Simulation summary

Crystal	Space group	Case	Method	Result
Ca2 Ni1	Cmcm	(100) face, thickness t = 8.3 Å	PBEsol	workfunction 2.78 eV
Hg4SSe3	Amm2	-	MACE-MPA-0 (machine-learned potential)	compression modulus 41 GPa
Al1 In3 N4	Amm2	neutral indium-site vacancy (site 2 of 2), 32-atom simulation cell	PBEsol+SOC	total spin moment per cell 2.999 μB; largest single-site spin moment (m_max) 0.478 μB; magnitude of the largest atomic orbital magnetic moment 0.002 μB
Ni1 V1	Pnma	niobium-for-vanadium substitution (10-fold site), 1 of 16 replaced	r2SCAN	DOS within ~0.4 eV of E_F 0.959 states/eV per atom
hexagonal ditantalum nitride	P-31m	oxygen-for-nitrogen substitution (site 2 of 2), 1 of 9 replaced	r2SCAN	DOS within ~0.4 eV of E_F 0.404 states/eV per atom
La8As5P	I-4	neutral As vacancy (site 2 of 2), 28-atom cell, from the pure elements	r2SCAN	defect formation energy 4.30 eV
Hf4SSe7	Pm	-	r2SCAN+D3(BJ)	unit-cell parameter a 6.466 Å; b 3.739 Å; unit-cell edge length c 12.36 Å
Sc6P2S3O	P-1	-	r2SCAN	unit-cell parameter a 3.628 Å; b 7.299 Å; unit-cell edge length c 8.166 Å